First-principles data

HgCdSTe (P3m1), (11-20) surface, 8.7 Å film | PBEsol | electron affinity 4.44 eV
InAl2PAs2 (No. 119) | LDA | calculated smallest direct gap 1.097 eV
GeSe (germanium monoselenide), two-dimensional crystal | PBEsol | electron affinity 3.81 eV
B11 TiAg(100) surface, 7.3 Å film | PBE | work function 3.60 eV